surface-hydroxylated anatase TiO₂(001) (4.7 OH_t/nm²), surface O atom (bonded to Ti, and to Ti of the adsorbate; 0.1 Å below the adsorbate-free surface's top heavy atom; one of 2 alike) beside the adsorbed product of the step O-H* + O-Ti(NEt2)3* → (O)2Ti(NEt2)2* + HNEt2 (earlier: Ti(NEt2)4 binds at O-H and loses NEt2 as HNEt2), adsorbed at an areal density of 0.78/nm² | r2SCAN+rVV10 (remark: the real surface's full reconstruction is left out; the product may have lower forms) | internuclear distance of the oxygen-titanium bond 1.76 angstrom | r(O_surf–Ti_ads) 1.81 angstrom